DFT results

SiH3CH3* → CH3* + SiH3* on PF3-precovered (2.6 nm⁻²) Ni/Si-terminated NiSi(111) (periodic surface cell of 1.16 square nanometres) was studied in harmonic transition-state theory on RPBE//rev-vdW-DF2 (remark: the reactant is unbound in this method, so this means little), where its log10(kf/s⁻¹) at 200 °C equals -7.5, its log10(kf/s⁻¹) at 300 °C equals -4.2 and its log10(kf/s⁻¹) at 400 °C equals -1.9. the reaction Rh(C2H4)2(Cp)* → Rh(cyclo[CCHCHCHCH])(C2H4)2* + H* on Rh(211) precovered with 1.7 (Cp) per nm² (periodic surface cell of 1.78 square nanometres) was studied in harmonic transition-state theory on rev-vdW-DF2 (remark: this method missed its lab check on clean surfaces' barriers; the layer rearranges into a higher form than its reference, and a lower one may exist; an adsorbate's ring lies on the surface, and has nearly left its metal; an adsorbed state may be short-lived; the search may have missed a lower arrangement of the layer; may be too fast, as any rise to the separated fragments isn't counted), where its log10(kf/s⁻¹) at 200 °C equals 6.5, its log10(kf/s⁻¹) at 300 °C equals 7.8 and its log10(kf/s⁻¹) at 400 °C equals 8.7. Within harmonic transition-state theory on optB88-vdW//rev-vdW-DF2, the reaction cyclo[CH2CH2CH2CHCH]* → cyclo[CH2CH2CHCHCH]* + H* on Ir(100) (remark: the same calculation in rev-vdW-DF2 missed its lab check on barriers) is found to have a log10(kf/s⁻¹) at 200 °C of 8.9, a log10(kf/s⁻¹) at 300 °C of 9.6, a log10(kf/s⁻¹) at 400 °C of 10.1, a log10 of the site-normalized backward rate constant in s⁻¹ at unit coverages, 300 °C of 5.7 and a reactive sticking coefficient at 300 °C (log10) of 0.0. the reaction Co(acac)2* → Co(acac)* + acac* on Co/Si-terminated CoSi(100) precovered with 20.5 Co per nm² (1.56 nm² cell, acac: acetylacetonate) was studied in harmonic transition-state theory on optB88-vdW//rev-vdW-DF2 (remark: the same calculation in rev-vdW-DF2 missed its lab check on clean surfaces' barriers; only an estimate, as no saddle converged; may be too fast, as any rise to the separated fragments isn't counted), where its log10(kf/s⁻¹) at 200 °C equals -2.3, its log10(kf/s⁻¹) at 300 °C equals 0.3, its log10(kf/s⁻¹) at 400 °C equals 2.2 and its reactive sticking coefficient at 300 °C (log10) equals 0.0. Within harmonic transition-state theory on r²SCAN+rVV10//rev-vdW-DF2, the reaction CH3OH* → CH3O* + H* on Ru(10-15) precovered with 0.6 p-cymene per nm² (1.69 nm² cell, cymene: p-cymene) (remark: the same calculation in rev-vdW-DF2 missed its lab check on clean surfaces' barriers; the search may have missed a lower arrangement of the layer) is found to have a log10(kf/s⁻¹) at 200 °C of 8.8, a log10(kf/s⁻¹) at 300 °C of 9.6, a log10(kf/s⁻¹) at 400 °C of 10.2 and a log10 of the site-normalized backward rate constant in s⁻¹ at unit coverages, 300 °C of -1.1. Within harmonic transition-state theory on rev-vdW-DF2, the reaction Zr(CH3O)(MeCp)2(CH3)* + H* → Zr(CH3O)(MeCp)2* + CH4* on Al-terminated D023-ZrAl3(110) (remark: this method missed its lab check on barriers) is found to have a log10 of the forward rate constant in s⁻¹ at 200 °C, per site at unit coverages of 4.4, a log10 of the forward rate constant in s⁻¹ at 300 °C, per site at unit coverages of 5.7, a log10 of the forward rate constant in s⁻¹ at 400 °C, per site at unit coverages of 6.6 and a log10 of the site-normalized backward rate constant in s⁻¹ at unit coverages, 300 °C of -4.5. Within harmonic transition-state theory on RPBE//rev-vdW-DF2, the reaction HCHO* → CH2* + O* on Mo(110) precovered with 12.5 CO per nm² (1.12 nm² cell) (remark: the reactant is unbound in this method, so this means little) is found to have a log10(kf/s⁻¹) at 200 °C of 3.5, a log10(kf/s⁻¹) at 300 °C of 5.3 and a log10(kf/s⁻¹) at 400 °C of 6.5. Within harmonic transition-state theory on RPBE//rev-vdW-DF2, cyclo[CH2CH2CH2CH2CH2CH2]_ads → cyclo[CH2CH2CH2CH2CH2CH]_ads + H_ads at the Al/Ru-terminated RuAl(110) surface (remark: the reactant is unbound in this method, so this means little) is found to have a log10(kf/s⁻¹) at 200 °C of 4.1, a log10(kf/s⁻¹) at 300 °C of 5.6 and a log10(kf/s⁻¹) at 400 °C of 6.7. Within harmonic transition-state theory on RPBE//rev-vdW-DF2, the surface reaction SiBrCl2_ads → SiCl2_ads + Br_ads on tetragonal MoSi2(110) terminated by both Mo and Si atoms is found to have a log10(kf/s⁻¹) at 200 °C of 13.0, a log10(kf/s⁻¹) at 300 °C of 13.1, a log10(kf/s⁻¹) at 400 °C of 13.1 and a log10 of the site-normalized backward rate constant in s⁻¹ at unit coverages, 300 °C of 10.6. Within harmonic transition-state theory on rev-vdW-DF2, the reaction Pt(MeCp)(CH3)3* + O* → Pt(CH3)3* + cyclo[C(CH3)(O)CHCHCHCH]* on Pt(111) (remark: this method missed its lab check on barriers; only an estimate, as no saddle converged) is found to have a log10 of the forward rate constant in s⁻¹ at 200 °C, per site at unit coverages of 5.1, a log10 of the forward rate constant in s⁻¹ at 300 °C, per site at unit coverages of 6.4, a log10 of the forward rate constant in s⁻¹ at 400 °C, per site at unit coverages of 7.4 and a log10 of the site-normalized backward rate constant in s⁻¹ at unit coverages, 300 °C of -10.9. Within harmonic transition-state theory on rev-vdW-DF2, the reaction CN* → C* + N* on Al-terminated NiAl(100) (remark: this method missed its lab check on barriers) is found to have a log10(kf/s⁻¹) at 200 °C of -4.3, a log10(kf/s⁻¹) at 300 °C of -1.2, a log10(kf/s⁻¹) at 400 °C of 0.9 and a log10 of the site-normalized backward rate constant in s⁻¹ at unit coverages, 300 °C of -11.4. Within harmonic transition-state theory on RPBE//rev-vdW-DF2, the elementary step Hf(NH)F* → HfF* + NH* on HfN(100) with mixed Hf/N termination (remark: the saddle has no imaginary mode on a rigid slab) is found to have a log10(kf/s⁻¹) at 200 °C of -14.4, a log10(kf/s⁻¹) at 300 °C of -9.6, a log10(kf/s⁻¹) at 400 °C of -6.2 and a log10 of the site-normalized backward rate constant in s⁻¹ at unit coverages, 300 °C of 5.4. Within harmonic transition-state theory on r²SCAN+rVV10//rev-vdW-DF2, the reaction SiH4* → SiH3* + H* on Si-terminated PtSi(011) (axes b < a < c) precovered with 17.7 Pt per nm² (1.58 nm² cell) (remark: the same calculation in rev-vdW-DF2 missed its lab check on clean surfaces' barriers; an adsorbed state may be short-lived; it may split as it lands; the saddle has no imaginary mode on a rigid slab) is found to have a log10(kf/s⁻¹) at 200 °C of 11.4, a log10(kf/s⁻¹) at 300 °C of 11.5 and a log10(kf/s⁻¹) at 400 °C of 11.5. Within harmonic transition-state theory on optB88-vdW//rev-vdW-DF2, the fragmentation of the cyclic adsorbate C(CH2CH3)(SiCl2)CHCHCHCH into ethyl-Cp and SiCl2 adspecies on the cobalt/silicon-terminated (110) facet of CoSi2 (remark: the same calculation in rev-vdW-DF2 missed its lab check on barriers) is found to have a log10(kf/s⁻¹) at 200 °C of 6.8, a log10(kf/s⁻¹) at 300 °C of 8.1, a log10(kf/s⁻¹) at 400 °C of 8.9 and a log10 of the site-normalized backward rate constant in s⁻¹ at unit coverages, 300 °C of 6.3. the dissociation of adsorbed MoOCl into adsorbed MoO and Cl on the O-covered, Si-terminated Mo3Si(110) surface (11.8 O nm⁻²) (periodic surface cell of 1.35 square nanometres) was studied in harmonic transition-state theory on RPBE//rev-vdW-DF2 (remark: the surface itself rearranges; the layer rearranges into a higher form than its reference, and a lower one may exist; the layer has a lower arrangement that the search missed; the barrier may be too high, as the path starts above the reactants' lowest state), where its log10(kf/s⁻¹) at 200 °C equals -8.8, its log10(kf/s⁻¹) at 300 °C equals -5.1 and its log10(kf/s⁻¹) at 400 °C equals -2.6.